| Crystal | System | Method | Remark | Threshold recoil energy [eV] | Threshold recoil energy divided by the unrelaxed removal energy |
|---|---|---|---|---|---|
| surface formed when 8.5 F atoms per nm² are added to clean Si(100) with p(2×2) dimer buckling | recoil ejection of SiF2 from the surface, entire SiF2 fragment knocked perpendicularly away from the surface, initially held by 2 Si–Si bonds with its Si atom 1.49 Å lower than the highest atom, lateral cell area 1.18 nm², 0 K | r2SCAN molecular dynamics | this method missed its lab check on differences between elements' cohesive energies; may be off, as the trajectory didn't conserve energy well; the threshold for a recoil of one of its atoms alone could be quite different | 4.99 | 1.45 |